1. gas-phase reaction Sn(iPr-amd)2 → Sn(iPr-amd) + iPr-amd, iPr-amd: N,N'-diisopropylacetamidinato: a collision-limit estimate on r²SCAN-D4//PBE0-D3(BJ) (remark: not checked against measurements) log10 of an upper bound on the high-pressure rate constant in s⁻¹ (400 °C) 0.4
2. gas-phase reaction In(SiCl3)Cl2 → InCl2 + SiCl3: a collision-limit estimate on CCSD(T)//PBE0-D3(BJ) (remark: not checked against measurements) log10 of an upper bound on the high-pressure rate constant in s⁻¹ (400 °C) 0.0
3. gas-phase reaction Ga(GeH3)Cl2 → GaCl2 + GeH3: a collision-limit estimate on r²SCAN-D4//PBE0-D3(BJ) (remark: not checked against measurements) log10 of an upper bound on the high-pressure rate constant in s⁻¹ (400 °C) -2.4
4. gas-phase reaction Ti(C5Me5)H3 → Ti(C5Me5)H2 + H: a collision-limit estimate on CCSD(T)//PBE0-D3(BJ) (remark: not checked against measurements; a structure keeps a stray imaginary mode) log10 of an upper bound on the high-pressure rate constant in s⁻¹ (200 °C) -10.5, log10 of an upper bound on the high-pressure rate constant in s⁻¹ (300 °C) -5.6, log10 of an upper bound on the high-pressure rate constant in s⁻¹ (400 °C) -2.2
5. the gas-phase reaction WCl4(NMe2)2 → WCl3(NMe2)2 + Cl: a collision-limit estimate on ωB97M-V//PBE0-D3(BJ) (remark: not checked against measurements; unsure, as CCSD(T) disagrees) log10 of an upper bound on the high-pressure rate constant in s⁻¹ (400 °C) -0.1